Computed values

PtAu2F6 [P21/c]; r²SCAN+rVV10; effective mass of holes in the b direction: 0.82 m0; effective mass of holes in a direction inclined at 23° to [101]: 8.2 m0; effective mass of holes in a direction inclined at 3° to [10−1]: 30 m0
C4H14Cl4CuN2 [P2_1/c]; r²SCAN+rVV10; effective mass of holes in the b direction: 3.4 m0; valence-band hole effective mass at an angle of 2° to c: 3.5 m0; effective mass of holes at 2° to the bc-plane normal: 28 m0
SnGaCuS4 [I-4]; r2SCAN; hole effective mass in the ab plane: 1.1 m0; hole eff. mass (c direction): 1.6 m0
CoBiNaF6 [P-31c]; r²SCAN+U; hole effective mass in the ab plane: 26 m0; hole eff. mass (c direction): 17 m0
VTl2KF6 [P2_1/c]; r²SCAN+U; hole mass 12° off the a-axis: 10 m0; effective hole mass along a direction tilted 12° from the normal to the a–b plane: 36 m0
Sn2O3 [C2/m]; r²SCAN+rVV10; effective mass of holes in the b direction: 0.55 m0; valence-band hole effective mass at an angle of 3° to c: 1.0 m0; effective mass of holes at 3° to the bc-plane normal: 9.1 m0
Cs2USeBr5 [I4mm]; r²SCAN+U; hole effective mass in the ab plane: 3.9 m0; hole eff. mass (c direction): 2.0 m0
SiO2 [I4/mmm]; r2SCAN; hole eff. mass (c direction): 1.1 m0